r²SCAN gives monoclinic MgZn3O4 in #8 (remark: signs depend on the cell's orientation) an optical-phonon contribution to the Pockels tensor element r51 of -0.49 pm/V, an optical-phonon contribution to the Pockels tensor element r13 of -0.40 pm/V, an optical-phonon contribution to the Pockels tensor element r11 of -0.15 pm/V, an optical-phonon contribution to the Pockels tensor element r21 of 0.24 pm/V, an optical-phonon contribution to the Pockels tensor element r33 of 0.07 pm/V and an optical-phonon contribution to the Pockels tensor element r62 of 0.09 pm/V.
r²SCAN predicts that rhombohedral ScIr3Si7 in #167 (remark: without LO-TO splitting) has a maximum zone-center phonon frequency (no LO-TO splitting) of 454 cm-1.